Computed values

* I loss from NbI5* to give NbI4* and I* on the Si-terminated (10-12) facet of NbSi2 already carrying 13.7 Si adatoms per nm², lateral cell area: 1.53 nm²: harmonic transition-state theory on optB88-vdW//rev-vdW-DF2 (remark: the same calculation in rev-vdW-DF2 missed its lab check on clean surfaces' barriers; the layer has a lower arrangement that the search missed; the barrier may be too high, as the path starts above the reactants' lowest state; no saddle was found on the path; may be too fast, as any rise to the separated fragments isn't counted) log10 of the probability of reaction per surface impingement from the gas at 300 °C 0.0
* reaction Ru(EtCp)(dmpd)* → Ru(EtCp)* + dmpd* on Ru(10-15) precovered with 5.9 O per nm², 1.69 nm² cell, dmpd: 2,4-dimethylpentadienyl: harmonic transition-state theory on rev-vdW-DF2 (remark: this method missed its lab check on clean surfaces' barriers; the layer rearranges into a higher form than its reference, and a lower one may exist; the barrier may be far too high, as the path may not begin at the reactant's lowest pose; the search may have missed a lower arrangement of the layer; may be too fast, as any rise to the separated fragments isn't counted) log10 of the rate constant of the forward reaction in s⁻¹ at 200 °C 4.1, log10 of the rate constant of the forward reaction in s⁻¹ at 300 °C 5.6, log10 of the rate constant of the forward reaction in s⁻¹ at 400 °C 6.7
* zinc-blende ZnS in F-43m, #216, point defect C_S: r2SCAN with HSE06 band edges (remark: the host's gap may be too narrow) charge-state transition level (2+/3+) referenced to the VBM 0.32 eV, charge-state transition level (2+/3+) under the CBM 3.05 eV, charge-state transition level (2-/1-) referenced to the VBM 2.01 eV, charge-state transition level (2-/1-) under the CBM 1.37 eV
* a-InGaZnO (In:Ga:Zn = 1:3:6), O atom (bonded to 1 Ga and 3 Zn; 2.58 Å from the defect) at interstitial H (charge -1; as H on metal; nearest metals Zn at 1.7 Å, Zn at 1.9 Å, Zn at 2.0 Å, Zn at 3.1 Å and Zn at 3.4 Å): r2SCAN (remark: such values missed their lab check; a learned potential made the glass; usually not the lowest form at this charge; includes a lasting rearrangement of the glass) C_Q(¹⁷O) 3.12 MHz, EFG asymmetry parameter η 0.75